First-principles data

W6S3O in Amm2 | SCAN | mean density of states in a window of roughly ±0.2 eV centred on E_F 0.707 states/eV per atom
cubic Na3SbSe4 in I-43m | TASK | theoretical energy band gap 1.7 eV